DFT results

compound, case, functional, remark, quadrupole coupling C_Q of ¹¹⁵In [MHz]
melt-quenched amorphous InGaZnO4 (quench rate 270 K/ps), "In atom (bonded to 5 O; 3.35 Å from the defect) at an O vacancy (charge 0; the missing O was bonded to 2 Ga and 1 Zn; nearest metals Zn at 1.6 Å, Ga at 1.8 Å, Ga at 1.8 Å, Zn at 3.2 Å and In at 3.4 Å)", LAK on r²SCAN geometries, "such values missed their lab check, which had only other elements; a learned potential made the glass", 185